Calculated properties

C2H10Br2N4OS2 in P2/c, No. 13
functional: r2SCAN+rVV10
elastic constant (C46): -0.6 GPa

MnIn2AlS6 in C2/c
functional: DFT (r2SCAN)
electron density of states mass: 5.8 m_e
effective density of conduction states at 300 K: 3.5e+20 per cm³
distance to the next conduction band of its spin: 0.00 eV
hole mass: 3.6 m_e
hole density of states mass: 4.7 m_e
effective density of valence states at 300 K: 2.6e+20 per cm³

Ta2NbAu in P4/mmm
functional: DFT (r2SCAN)
theoretical band gap: 0.00 eV

InAlP2S8 in P222
functional: r2SCAN+rVV10 shifted to the HSE06 gap
refractive index at 589 nm (along a): 2.15
refractive index at 589 nm (along b): 2.21
refractive index at 589 nm (along c): 2.07